Compound & Space group & Functional & Result \\
\hline
HfNBr & Pmmn & r2SCAN+D4 & hole mass in the lightest direction 0.36 mₑ; holes' distance to the next band at their edge 0.65 eV; mean hole mass within the layers 0.43 mₑ \\
Al$_{3}$PS$_{3}$ & Pmm2 & a calculation of effective masses (r2SCAN on HSE06's structure, without spin-orbit coupling) & hole mass in the lightest direction 0.49 mₑ; hole mass in the heaviest direction 24.14 mₑ; holes' distance to the next band at their edge 0.82 eV; electrons' least distance to the next band, among the states near their edge 0.91 eV; holes' least distance to the next band, among the states near their edge 0.79 eV; distance from the electrons' edge to the other spin's 0.00 eV \\